DFT results

At the rev-vdW-DF2 level, ring opening of adsorbed cyclo[CCCH(O)CCHCH] to CCHCHCCCHO* on Mo(111) shows a C···C distance in the TS, breaking bond of 1.94 Å, an abs(ν_imag) at the TS, rigid slab of 216 1/cm, a total net Bader charge of the adsorbed species in the TS geometry of -2.55 e and a ZPE(TS) − ZPE(reactant state) of -0.06 eV.
According to HSE06 on r²SCAN geometries, an O atom (bonded to 2 Ga and 1 Zn at 1.83 to 1.94 Å) in low-density amorphous structure of InGaZnO4 at 5.24 grams per cubic centimetre (defect-free, melt-quenched sample 6) (remark: such values missed their lab check; a learned potential made the glass) has a C_Q(¹⁷O) of 5.53 MHz.
According to r²SCAN-D4//PBE0-D3(BJ), the gas-phase reaction Zn(NH2)(NMe2) → Zn(NH2) + NMe2 (remark: not checked against measurements) has a BDE_298 of 266.6 kJ mol⁻¹.
According to unimolecular rate theory on ωB97M(2)//PBE0-D3(BJ), gaseous Ni(CH2CHCH2)2 (10 Pa in 100 Pa of N2) (remark: the same calculation in ωB97M-V missed its lab check on main-group rates; the fastest channel needs a change of spin, so may be far slower; far from the other functionals) has a log10 of the upper limit to the total single-step unimolecular decomposition rate in s⁻¹ at 100 °C of -38.0, a log10 of the upper limit to the total single-step unimolecular decomposition rate in s⁻¹ at 200 °C of -25.7, a log10 of the upper limit to the total single-step unimolecular decomposition rate in s⁻¹ at 300 °C of -17.7, a log10 of the upper limit to the total single-step unimolecular decomposition rate in s⁻¹ at 400 °C of -12.1 and a temperature for an upper-limit total one-step unimolecular decomposition rate of 0.01 s⁻¹ of 710 °C.